Calculated properties

compound  space group  system  theory  cell volume per atom [Å³ per atom]
C5 Cr1 Mo2 W2  #38  -1.5% isotropic strain within the (001) plane  PET-OMat-S (machine-learned potential)  9.9
RuCo2IrRh2Al6  Fmm2  -  PBEsol  12.6
B4 Hf3  #71  -  HSE06  11.6
Ca3 Pt4 Sc1  #123  -  SevenNet-0 (machine-learned potential)  20.6
Al7 Co1 Cu4  #35  4 GPa  PBEsol  13.3
Ba3 Ge2 Pb2  #71  -  r²SCAN  36.2
Al2 Co1 Ni5  #139  -  EAM (force field)  12.2
Cu1 Ni1 Pd1 Si3 Y3  #174  +2.4% isotropic strain within the (0001) plane  CHGNet 0.3.0 (machine-learned potential)  18.3